First-principles data

1. VTe2 (vanadium ditelluride) (space group P-6m2): DFT-LDA theoretical band gap 0.00 eV
2. TaCs3S2Se2 (space group Fmm2): GGA-PBEsol Debye temperature derived from elastic moduli 115.4 K
3. Bi2ZrCa (space group R-3m), under uniaxial strain of -2.4% in the [1-100] direction: PET-OMat-S (machine-learned potential) lowest Γ-point phonon frequency excluding acoustic modes (imaginary reported as negative) 81.62 cm^-1
4. RaBaSe2 (space group P4/mmm), (1,1) superlattice: PBEsol+SOC theoretical band gap 1.67 eV